Computed values

Compound	Space group	Theory	Calculated energy gap [eV]
InFe₃O₆	R3	hybrid DFT (HSE06)	3.3
IrPt₃GeSi₃	Pm	optB88-vdW	0.0